| Compound | System | Theory | Remark | Result |
|---|---|---|---|---|
| a-SiO₂ with an OH site density of 4.1 sites/nm² | reaction [C2H2N3]* + Mo(CO)6 → [C2H2N3]Mo(CO)5* + CO at a full inhibitor layer of 1,2,4-triazole (bound by triazole + OH* → C2H2N3* + H2O; 3.4 per nm²), slab cell with a surface area of 1.45 nm² | optB88-vdW//r²SCAN+rVV10 | not checked against measurements; an unconfirmed saddle; one patch of a glass that a learned potential made; the slab has a lower form | ΔE_TS (vs. separated reactants) 0.65 eV; E_TS − E_IS, with the adsorbed state as initial state (IS) 1.39 eV |
| Mo-substituted SnO₂ (P42/mnm, Sn-site dopant fraction x = 4.17%, N_Mo = 1.1×10²¹ cm⁻³) | neutral dopants in a periodic supercell, undoped r2SCAN lattice parameters, without SOC | LAK on r²SCAN geometries | not checked against measurements | theoretical mean energy of the lowest majority-spin Mo d level in the gap (above the valence band edge) 1.28 eV; theoretical bottom of the lowest majority-spin Mo d level in the gap (above the valence band edge) 1.28 eV; theoretical top of the lowest majority-spin Mo d level in the gap (above the valence band edge) 1.29 eV; filling of the lowest majority-spin Mo d level in the gap 100 %; share on Mo of the lowest majority-spin Mo d level in the gap 76 % |
| clean Ru(0001) | reaction thiophene → C4H4S* (with its ring open), slab cell with a surface area of 1.01 nm² | r²SCAN+rVV10 | not checked against measurements | reaction energy from the separated reactants to the adsorbed products -4.03 eV |
| amorphous oxide of In and Ga in the atomic ratio 2:1 | O atom (bonded to 1 In and 2 Ga; 3.33 Å from the defect) at interstitial H (charge -1; as a hydroxyl; nearest metals In at 2.4 Å, In at 2.6 Å, In at 2.7 Å, In at 2.8 Å and Ga at 3.1 Å) | r2SCAN meta-GGA | such values missed their lab check; a learned potential made the glass; metals trap two of the electrons, and in HSE06 such forms are almost never as stable as charge +1 | electric quadrupole coupling constant C_Q of the O-17 nucleus 4.92 MHz; electric field gradient asymmetry parameter 0.19 |